TiFe14Ge (Cmmm, no. 65) | r2SCAN | Ti 3d contribution to N(EF) in states per eV per Ti atom: 0.28 | Fe 3d contribution to N(EF) in states per eV per Fe atom: 0.45 | Ge 4s contribution to N(EF) in states per eV per Ge atom: 0.026 | Ge 4p contribution to N(EF) in states per eV per Ge atom: 0.19
W3CrB3 (Cmcm, no. 63) | r2SCAN | W 5d contribution to N(EF) in states per eV per W atom: 0.46 | Cr 3d contribution to N(EF) in states per eV per Cr atom: 0.94 | B 2p contribution to N(EF) in states per eV per B atom: 0.058
Ca3Ni2Ge2 (Pbcm) | r2SCAN | Ca 3d contribution to N(EF) in states per eV per Ca atom: 0.20 | Ni 3d contribution to N(EF) in states per eV per Ni atom: 0.44 | Ge 4s contribution to N(EF) in states per eV per Ge atom: 0.018 | Ge 4p contribution to N(EF) in states per eV per Ge atom: 0.38
Au7Zn3 (C2/m, no. 12) | r2SCAN | Au 5d contribution to N(EF) in states per eV per Au atom: 0.080 | Zn 3d contribution to N(EF) in states per eV per Zn atom: 0.005